TiAlSb in I4/mmm, tetragonal | r2SCAN | mean Bader charge (Ti) 0.87 e | mean Bader charge (Al) 0.58 e | mean Bader charge (Sb) -1.45 e
MgAuGa5 in P4/mmm | r2SCAN | states at the Fermi level 0.36 per eV per atom
BaMg<sub>2</sub>Zn<sub>6</sub> in Immm, orthorhombic | r2SCAN | reflectance (450 nm) 69 % | reflectance (550 nm) 65 % | reflectance (633 nm) 64 % | reflectance (650 nm) 64 %
KCoSbF<sub>6</sub> in P3, trigonal | r2SCAN+U | mean electron effective mass 16.00 m_e